compound & symmetry & system & functional & result \\
\hline
CuAl2O4 & #141 & - & r2SCAN+U & modulus of rigidity 94 GPa; modulus of elasticity 245 GPa \\
ScGaO3 & #62 & - & HSE06 with spin-orbit coupling & difference between the direct and fundamental band gaps (HSE06+SOC) 0.00 eV; HSE06 energy gap without minus with spin-orbit interaction 0.00 eV \\
WTeO6 & #13 & - & r2SCAN+U & incompressibility 84 GPa \\
Sr3MgHfN4 & #52 & - & HSE & calculated E_g (direct) 2.60 eV; calculated band gap with SOC 2.60 eV \\
AlPaCl8 & I-4 & S on Cl's site & the study of a defect (r2SCAN+rVV10, along one configuration coordinate) & defect Huang-Rhys factor S 25.1 \\
Al7Ge6Si3Te8 & #160 & - & optB86b-vdW & calculated band gap 0.00 eV \\
ordered Sn0.5Ge0.5Se & #26 & - & vdW-DF3-opt2 & D_calc 5.77 g cm⁻³; formation energy with respect to competing phases 9 meV/atom \\
HgZn3Te4 & Pmn21 & - & r2SCAN+rVV10 & D_calc 6.36 g cm⁻³; formation energy with respect to competing phases 9 meV/atom; cohesive energy (E_coh) 2.39 eV per atom \\
Ba2PdSe & #166 & - & r2SCANh & calculated E_g (direct) 1.44 eV; calculated band gap with SOC 1.43 eV; D_calc 5.33 g cm⁻³; formation energy with respect to competing phases 92 meV/atom \\
NaMg2GaTe4 & I-42m & - & r2SCAN+rVV10 & ΔH_f -0.84 eV per atom \\
Hf5Ir2Cu3AlSn4 & #1 & - & r²SCAN & incompressibility 133 GPa \\
KLiBa2Ge4Te & #111 & - & r2SCAN+rVV10 & modulus of rigidity 13 GPa; modulus of elasticity 34 GPa \\
PbCu16Al16Te15S16 & #1 & - & B3LYP & average volume per atom 24.0 Å³ per atom \\
Ni2CuGe3 & P63/mcm & - & HSE & D_calc 7.73 g cm⁻³; formation energy with respect to competing phases 82 meV/atom \\
Fe4Ir3Al & #47 & - & r²SCAN & maximum atomic magnetic moment μ_max 3.25 Bohr magnetons; saturation magnetic polarisation J_s 1.55 T; unsigned degree of spin polarisation at E_F 0.00 %; energy advantage of parallel spin alignment over the best alternative arrangement 25 meV per magnetic atom \\
EuRhAsF(001) & #129 & another cut & r²SCAN & surface energy γ 1.16 J/m^2 \\